Computed values

rev-vdW-DF2 run on BaAu2GaGe (space group I-4m2, No. 119), -0.75% biaxial strain parallel to (110) finished: density of states within about 0.2 eV of the Fermi energy = 0.472 states/eV per atom, strain energy = 0.546 meV/atom, mean in-plane stress (negative in compression) = -0.504 GPa
GGA-PBEsol run on PbSi3Ge4 (space group P3m1, No. 156) finished: density of states within about 0.2 eV of the Fermi energy = 0.158 states/eV per atom, G_VRH = 33.34 GPa, VRH-averaged elastic modulus E = 85.56 GPa, elastic stiffness constant C11 = 111.4 GPa, elastic stiffness constant C12 = 49.93 GPa, elastic stiffness constant C13 = 34.92 GPa
GGA-PBEsol run on Ba3Ca (space group Fm-3m, No. 225) finished: density of states within about 0.2 eV of the Fermi energy = 1.671 states/eV per atom, average v_F = 2.220 10⁵ m/s, direction-averaged Drude plasma frequency = 2.403 eV, orientationally averaged ρλ figure of merit = 23.32 10⁻¹⁶ Ω m², basal-plane Drude plasma energy ħω_p = 2.368 eV, ω_p ∥ c = 2.384 eV
GGA-PBEsol run on Zn2Sn2SeTe3 (space group R3m, No. 160) finished: density of states within about 0.2 eV of the Fermi energy = 0.176 states/eV per atom
HSE run on La6In2NO (space group Fm-3m, No. 225) (remark: doubtful) finished: density of states within about 0.2 eV of the Fermi energy = 0.367 states/eV per atom
GGA-PBEsol run on Ta5Mo3 (space group Pmm2) finished: density of states within about 0.2 eV of the Fermi energy = 0.805 states/eV per atom, G_VRH = 86.84 GPa, VRH-averaged elastic modulus E = 231.8 GPa, polycrystalline Poisson's ratio ν (Hill average) = 0.334, isotropic aggregate V_P = 4.845 km/s, isotropic aggregate V_S = 2.417 km/s
DFT-LDA run on B2 IrAl, -2.25% uniaxial strain parallel to [001] finished: density of states within about 0.2 eV of the Fermi energy = 0.367 states/eV per atom, average v_F = 3.179 10⁵ m/s, strain energy = 6.471 meV/atom, applied uniaxial stress (σ > 0 for tension) = -7.148 GPa
r²SCAN run on Mo2AsP (space group Imm2, No. 44) finished: density of states within about 0.2 eV of the Fermi energy = 0.628 states/eV per atom, average v_F = 3.676 10⁵ m/s, direction-averaged Drude plasma frequency = 4.150 eV, orientationally averaged ρλ figure of merit = 12.16 10⁻¹⁶ Ω m²
r2SCAN+D3(BJ)-ATM run on Ga4N3As (space group P3m1, No. 156), +3% (10-10) biaxial strain, out-of-plane dimension fixed finished: density of states within about 0.2 eV of the Fermi energy = 0.094 states/eV per atom, mean in-plane stress (negative in compression) = 8.661 GPa
WC run on MnFeNiGa (space group F-43m), at 5 GPa finished: density of states within about 0.2 eV of the Fermi energy = 0.614 states/eV per atom, average v_F = 1.633 10⁵ m/s, spin polarization near the Fermi level = 84.18 %, max. atomic spin moment m_s = 2.659 μB
HSE run on SrCaIr2Fe2Si4 (space group C222, No. 21), fixed SrCaIr2Fe2Ge4 cell finished: density of states within about 0.2 eV of the Fermi energy = 0.297 states/eV per atom
GGA-PBEsol run on VZnAl2 (space group I-4m2, No. 119) finished: density of states within about 0.2 eV of the Fermi energy = 0.559 states/eV per atom, average v_F = 3.299 10⁵ m/s, G_VRH = 84.93 GPa, VRH-averaged elastic modulus E = 208.2 GPa, elastic stiffness constant C11 = 197.0 GPa, elastic stiffness constant C12 = 125.2 GPa